DFT results

formula; case; method; remark; result
cyclo[CH2CH2CH2CH2CH] adsorbed on Al-terminated Al3Ti(110); -; rev-vdW-DF2; this method missed its lab check; E_f (vs. CH4(g), H2(g)) 3.76 eV
CCHOH adsorbed on Ir(111); -; optB88-vdW//rev-vdW-DF2; the same calculation in rev-vdW-DF2 missed its lab check; formation energy referenced to gas-phase CH4, H2O and H2 1.92 eV
one N atom replacing one O atom in a-InGaZnO4 at a reduced density of 5.24 g/cm³; O site originally coordinated by Ga (1.87 Å) and two In (2.11, 2.15 Å), EF at the CBM, referenced to ½N2 and ½O2; DFT-HSE06; "a learned potential made the glass; not checked against measurements, and a related check on crystals missed; a single hole may be bound too weakly; one site in one model"; E_form, charge state 0 4.64 eV
V_O near the a-HfO2/a-InGaZnO4 interface; a-InGaZnO4 side, 6.5 Å from interface 2, local coordination 1 Ga + 1 In + 1 Zn, Fermi level at the valence band maximum of a-InGaZnO4, O2 molecule reference; DFT-r2SCAN; "one site in one model; a nearby site is lower; a lower state of another sort isn't counted; a lower structure may be missing; not checked against measurements"; E_form(q = +2) 1.74 eV
CH3C(CH3)CH3 on the (0001) surface of ruthenium; -; r²SCAN+rVV10//rev-vdW-DF2; the same calculation in rev-vdW-DF2 missed its lab check; E_f (vs. CH4(g), H2(g)) 2.08 eV
interstitial H near the a-HfO2/a-Al2O3 interface; distance to interface 2 = 1.4 Å, in a-Al2O3, CN(O) = 1 at q = +1, CN(Hf) = 2 at q = -1, EF - E_VBM(a-HfO2) = 0, μ referenced to H2 molecules; DFT-HSE06; "one site in one model; not checked against measurements"; E_form(q = +1) -2.76 eV
single Cl-for-O substitution in an amorphous oxide with cation composition In:Ga:Zn = 1:3:6; n-type limit (EF at the CBM), chemical potentials set by ½Cl2 and ½O2, original first shell of the O site: Ga at 1.83 Å, Zn at 1.94, 1.94 and 2.40 Å; HISS; "a learned potential made the glass; not checked against measurements; one site in one model"; E_form, charge state +1 2.84 eV
CH3NH adsorbed on Al-terminated γ-TiAl(110); -; optB88-vdW//rev-vdW-DF2; the same calculation in rev-vdW-DF2 missed its lab check; formation energy referenced to gas-phase CH4, NH3 and H2 -0.14 eV
Al(iPr-amd)(CH3) adsorbed on Co(0001); iPr-amd: N,N'-diisopropylacetamidinate; r²SCAN+rVV10//rev-vdW-DF2; the same calculation in rev-vdW-DF2 missed its lab check; formation energy referenced to solid Al and gas-phase CH4, NH3 and H2 5.31 eV
PF2 on the (110) surface of molybdenum; -; r²SCAN+rVV10//rev-vdW-DF2; the same calculation in rev-vdW-DF2 missed its lab check; formation energy referenced to gas-phase HF, PH3 and H2 -2.93 eV
RuH2(PF3)2 on the Al-terminated (100) surface of RuAl; -; RPBE//rev-vdW-DF2; "the same calculation in rev-vdW-DF2 missed its lab check; some starts fell apart, so it may be short-lived"; formation energy referenced to solid Ru and gas-phase HF, PH3 and H2 -5.26 eV
TaH adsorbed on Si-terminated TaSi2(10-12); -; optB88-vdW//rev-vdW-DF2; "the same calculation in rev-vdW-DF2 missed its lab check; the surface itself rearranges"; formation energy using bulk tantalum and the gas-phase H2 molecule as references 0.33 eV